Al3As2B3N4 (P3m1, #156) was studied in r2SCAN+rVV10, where its formation energy equals -0.6 eV atom⁻¹.
Within GGA-PBEsol, Br2INa (R-3m, #166) is found to have a formation energy of -1.0 eV atom⁻¹.
yttrium copper silver selenide (Y2CuAgSe4) (C2/m, #12) (C2/m order with 0% unlike pairs) was studied in GGA-PBEsol, where its formation energy equals -1.2 eV atom⁻¹.
intermetallic Ti5Sn3 (P63/mcm, #193) was studied in SevenNet-0 (machine-learned potential), where its formation energy equals -0.4 eV atom⁻¹.
Within r²SCAN, Ti2FeNi9 (P4/mmm) is found to have a formation energy of -0.3 eV atom⁻¹.
magnesium gold phosphide (MgAu5P) (P4/mmm, #123) was studied in r²SCAN, where its formation energy equals -0.1 eV atom⁻¹.
intermetallic YScAl4 (Pmma, #51) was studied in SCAN (remark: doubtful: it includes the strain energy of another functional's geometry), where its formation energy equals -0.5 eV atom⁻¹.
Within MACE-MPA-0 (machine-learned potential), Al3BN2Sb2 (Pm, #6) (remark: doubtful: it includes the strain energy of another functional's geometry) is found to have a formation energy of -0.3 eV atom⁻¹.
Within GGA-PBEsol, C6Pb2Si3Sn (P1, #1) is found to have a formation energy of 0.8 eV atom⁻¹.
intermetallic CoNi5 (C2/m, #12) was studied in MACE-MPA-0 (machine-learned potential), where its formation energy equals 0.0 eV atom⁻¹.
Within HSE06, intermetallic SrMgAg2Ga2 (P-3m1, #164) (remark: doubtful: it includes the strain energy of another functional's geometry) is found to have a formation energy of -0.3 eV atom⁻¹.
Within HSE06, intermetallic MoWCo3 (Cc, #9) (remark: doubtful: it includes the strain energy of another functional's geometry) is found to have a formation energy of 0.6 eV atom⁻¹.
Within SevenNet-0 (machine-learned potential), CKNS (Pbcm, #57) is found to have a formation energy of -0.5 eV atom⁻¹. As measured, CKNS (Pbcm) has a formation enthalpy of -200.2 kJ/mol (298 K).
Within PET-OMAD-S (machine-learned potential), AsGeRu2Sr (Cm, #8) is found to have a formation energy of -0.6 eV atom⁻¹.
Within rVV10, S12Se4TaVW6 (Imm2, #44) is found to have a formation energy of -0.8 eV atom⁻¹.
Within HSE06, intermetallic NbMnPd6 (P4/mmm, #123) is found to have a formation energy of -0.6 eV atom⁻¹.